First-principles data

Task: estimate the PET-MAD-S 1.6 (machine-learned potential) result for SnSiO₄ (Cmmm) (+1% biaxial strain in the (010) plane).
Answer: average volume per atom 10.1 Å^3/atom

Task: estimate the PET-OMat-S (machine-learned potential) result for Ti₂Pt₂SiGe (P-4m2) (+1.6% biaxial strain in the (001) plane).
Answer: average volume per atom 17.7 Å^3/atom